Nb2Pd3Se8 in Pbam by derived from AMSET without the carriers' screening of phonons (r²SCAN's bands fitted to HSE06's, with spin-orbit coupling), and from the phonons' Boltzmann equation (r²SCAN) => peak p-type ZT at 300 K with the calculated lattice thermal conductivity 0.0487
SnS2 in Fd-3m by r²SCAN => calculated density 4.27 g/cm^3, formation energy with respect to competing phases -79 meV atom⁻¹, cohesion energy 3.54 eV per atom; vs experiment: SnS2 (P-3m1): cohesive energy = 3.49 eV per atom (heats of formation); SnS2 (α): density = 4.5 g/cm³
monoclinic Sr2PtAs2 in #12 by GGA-PBEsol => square-wire resistivity ρ (w = 8 nm, T = 300 K) 46.1 micro-ohm cm
trigonal MnAs2O6 in #162 by r²SCAN => incompressibility 155 GPa